Calculated properties

1. transition structure for gas-phase ligand exchange, Ta(CH3)3Cl2 + SiH3N(CH3)2 → Ta(N(CH3)2)(CH3)3Cl + SiH3Cl, singlet path: ωB97X-D3(BJ) Si-Cl distance (forming bond) 2.14 Å, Si-Cl Mayer bond order (forming bond) 0.89
2. oxygen vacancy with incorporated fluorine near the interface between amorphous La2O3 and the amorphous SiO2 beneath it, 0.3 Å into the amorphous SiO2 from interface 1: HISS (remark: one site in one model; includes a wider rearrangement of the stack; its depth differs with its charge; the same calculation in HSE06 missed its lab check) transition level above valence band of amorphous La2O3 (+1/-1) 4.28 eV
3. amorphous Ga-Zn-O with Ga:Zn = 1:2, O atom (bonded to 2 Ga and 2 Zn; 2.80 Å from the defect) at interstitial H (charge -1; as H on metal; nearest metals Zn at 1.7 Å, Ga at 1.7 Å, Zn at 2.7 Å, Zn at 3.0 Å and Zn at 3.1 Å): r2SCAN meta-GGA (remark: such values missed their lab check; a learned potential made the glass; usually not the lowest form at this charge) quadrupole coupling C_Q of ¹⁷O -2.07 MHz, field-gradient asymmetry η 0.40
4. wurtzite Zn0.67Mg0.33O doped with Na on 8.33% of cation sites and charge-compensated by vacancies on 4.17% of the O sites, stress-free, one quasi-random Zn28Mg16Na4O46 cell, lowest unconstrained path found for polarization reversal in 48 formula units: DFT-LDA (remark: not checked against measurements) switching barrier 45.5 meV per formula unit